First-principles data

r²SCAN on r²SCAN+rVV10 geometries run on HfO2(-111) (monoclinic, clean surface), C atom (bonded to 3 H and C; 3.8 Å above the adsorbate-free surface's top heavy atom; one of 2 alike) of intact adsorbed SiH3(NiPr2), coverage 0.76 × 10¹⁴ cm⁻² (remark: at best metastable, as a reacted form is lower) finished: Bader charge of C (ground state) = 0.03 e, Bader charge of C (with the core hole, counting its charge) = -1.10 e, adsorbate's gain of Bader electrons with the core hole (which overstates the charge transfer) = 0.14